| compound | space group | functional | E_form [eV/atom] |
|---|---|---|---|
| Ag4Au4Ga2Sb | C2/m | HSE06 | -0.06 |
| AgAl8Au6CuLa4 | I-42m | r2SCAN+SOC | -0.78 |